Computed values

tetragonal NaGdO2 [I4_1/amd, No. 141] by DFT-PBE → G 51 GPa, Young's modulus E 130 GPa
monoclinic ordered Na0.5Li0.5N3 [C2/m, No. 12] by DFT-r2SCAN → G 10 GPa, Young's modulus E 27 GPa
cubic Zr6CuSn [Fm-3m, No. 225] by DFT-r2SCAN → G 52 GPa, Young's modulus E 135 GPa
EuOs3Si3 [I4/mmm] by DFT-r2SCAN → G 104 GPa, Young's modulus E 260 GPa
orthorhombic Tl2PtS2 [Pbam, No. 55] by DFT-r2SCAN → G 9 GPa, Young's modulus E 26 GPa
MnO2 [Pbcn] by DFT-r2SCAN → G 146.4 GPa, Young's modulus E 365 GPa
tetragonal Ag2CdBr4 [I-4, No. 82] by r2SCAN+rVV10 → G 2.8 GPa, Young's modulus E 8.1 GPa
hexagonal Ti3Ni3AlSi2 [P-62m, No. 189] by DFT-r2SCAN → G 94.4 GPa, Young's modulus E 239 GPa